At the transition-state theory on r2SCAN+rVV10 level, the reaction [C2H5S]* + Mo(CO)6 → [C2H5S]Mo(CO)5* + CO at a full inhibitor layer of ethanethiol (bound by EtSH → C2H5S* + ½ H2; 5.9 per nm²), less one molecule per cell, on bare Mo(110) (1.54 nm² cell, gas at 10 Pa) (remark: not checked against measurements; from a constrained structure, not a true saddle; the separated products may be too high; with estimated vibrations) shows a log10 of the net rate per site in s⁻¹ at 150 °C, ignoring competing reactions of -10.7, a log10 of the net rate per site in s⁻¹ at 250 °C, ignoring competing reactions of -9.4 and a log10 of the net rate per site in s⁻¹ at 350 °C, ignoring competing reactions of -8.4.
At the transition-state theory on r2SCAN+rVV10 level, the reaction MoCl5 → MoCl4* + Cl* at a full inhibitor layer of phenylphosphonic acid (bound by PhPO3H2 → PC6H6O3* + ½ H2; 4.5 per nm²), less one molecule per cell, on bare TiN(100) (1.78 nm² cell, gas at 10 Pa) (remark: not checked against measurements; a product has no bond to the surface, and might desorb; each molecule is taken to wait as the bound ion; from a constrained structure, not a true saddle; the adsorbed precursor is ionized, so this holds only at about one per cell; the product can fall back, so it assumes a further step that takes 1 s; the top may be a constrained point on the way into the layer; with estimated vibrations) shows a log10 of the net rate per site in s⁻¹ at 250 °C, ignoring competing reactions of 1.1, a log10 of the net rate per site in s⁻¹ at 400 °C, ignoring competing reactions of 0.4 and a log10 of the net rate per site in s⁻¹ at 550 °C, ignoring competing reactions of -0.6.